formula & system & functional & remark & result \\
\hline
Si$_{2}$H$_{6}$(ads) → SiH$_{3}$SiH$_{2}$(ads) + H(ads) on Mo(110) at a F precoverage of 7.1 nm⁻² & lateral cell area: 1.12 nm² & harmonic transition-state theory on r2SCAN+rVV10//rev-vdW-DF2 & the same calculation in rev-vdW-DF2 missed its lab check on clean surfaces' barriers; the layer rearranges into a higher form than its reference, and a lower one may exist; an adsorbate has partly split & log10 of the reverse rate constant in s⁻¹ at 300 °C, per site at unit coverages 11.3 \\
reaction Ru(EtCp)2* → Ru(cyclo[C(CHCH3)CHCHCHCH])(EtCp)* + H* on Ru(10-11) & - & harmonic transition-state theory on rev-vdW-DF2 & this method missed its lab check on barriers; an adsorbate's ring lies on the surface, and has nearly left its metal & log10 of the reverse rate constant in s⁻¹ at 300 °C, per site at unit coverages -15.4 \\
SiBr$_{3}$N(CH$_{3}$)$_{2}$* → N(CH$_{3}$)$_{2}$* + SiBr$_{3}$* on the Mo/Si-terminated tetragonal MoSi$_{2}$(110) surface & - & harmonic transition-state theory on RPBE//rev-vdW-DF2 & only an estimate, as no saddle converged & log10 of the reverse rate constant in s⁻¹ at 300 °C, per site at unit coverages 1.8; reactive sticking coefficient at 300 °C (log10) -8.9 \\
Cl elimination from adsorbed SiH$_{3}$Cl to adsorbed SiH$_{3}$ on Si-terminated Mo$_{3}$Si(110) already carrying 8.9 Cl/nm² & lateral cell area: 1.35 nm² & harmonic transition-state theory on RPBE//rev-vdW-DF2 & the layer rearranges into a higher form than its reference, and a lower one may exist; the saddle has no imaginary mode on a rigid slab; DFT didn't follow the whole path & log10 of the reverse rate constant in s⁻¹ at 300 °C, per site at unit coverages 3.5 \\
scission of surface-bound Co(CO)$_{2}$(NO) into surface-bound Co(CO)$_{2}$ and NO on Co(0001) & - & harmonic transition-state theory on rev-vdW-DF2 & this method missed its lab check on barriers & log10 of the reverse rate constant in s⁻¹ at 300 °C, per site at unit coverages 10.6 \\
surface reaction SiH$_{3}$Cl(ads) → SiH$_{3}$(ads) + Cl(ads) on Co/Si-terminated CoSi(100) with 13.7 Si adatoms per nm² & lateral cell area: 1.17 nm² & harmonic transition-state theory on RPBE//rev-vdW-DF2 & - & log10 of the reverse rate constant in s⁻¹ at 300 °C, per site at unit coverages -6.6; reactive sticking coefficient at 300 °C (log10) -12.0 \\
reaction Ir(C2H4)2(acac)* + H* → Ir(C2H4)2* + Hacac* on Ir(100) & Hacac: acetylacetone (enol), acac: acetylacetonate & harmonic transition-state theory on rev-vdW-DF2 & this method missed its lab check on barriers; a bond is so stretched that an adsorbate may be little more than its pieces; the saddle is only one stage's, and another may be higher; DFT didn't follow the whole path; an earlier saddle may be higher & log10 of the reverse rate constant in s⁻¹ at 300 °C, per site at unit coverages -3.7 \\
reaction Pt(CH3)(Cp)* → Pt(Cp)* + CH3* on Pt(111) & - & harmonic transition-state theory on rev-vdW-DF2 & this method missed its lab check on barriers & log10 of the reverse rate constant in s⁻¹ at 300 °C, per site at unit coverages 6.4 \\
reaction Hf(NH2)Cp2Cl* → Hf(NH2)Cp2* + Cl* on Hf/N-terminated HfN(100) & - & harmonic transition-state theory on RPBE//rev-vdW-DF2 & a lower minimum than the products' lies just after the saddle & log10 of the reverse rate constant in s⁻¹ at 300 °C, per site at unit coverages 7.2 \\
Al(CH$_{3}$)$_{2}$Cl$_{2}$* fragmentation step giving Al(CH$_{3}$)Cl$_{2}$* + CH$_{3}$* on a RuAl(110) slab with an Al/Ru mixed termination & - & harmonic transition-state theory on r2SCAN+rVV10//rev-vdW-DF2 & the same calculation in rev-vdW-DF2 missed its lab check on barriers; the slab's lower magnetic state isn't used; further bonds break past the saddle & log10 of the reverse rate constant in s⁻¹ at 300 °C, per site at unit coverages 6.7 \\
surface step CCCHC(C)O* → CHCC* + CCO* on aluminum/copper-terminated η2-CuAl(001), cell axes b < c < a & - & harmonic transition-state theory on RPBE//rev-vdW-DF2 & a much lower path may exist & log10 of the reverse rate constant in s⁻¹ at 300 °C, per site at unit coverages 8.2 \\
the reaction ScCp2* + AlH3Cl* → ScHCp2* + AlH2Cl* on Al/Sc-terminated Al3Sc(111) & - & harmonic transition-state theory on optB88-vdW//rev-vdW-DF2 & the same calculation in rev-vdW-DF2 missed its lab check on barriers; an adsorbate's ring lies on the surface, and has nearly left its metal; only an estimate, as no saddle converged & log10 of the reverse rate constant in s⁻¹ at 300 °C, per site at unit coverages 8.4 \\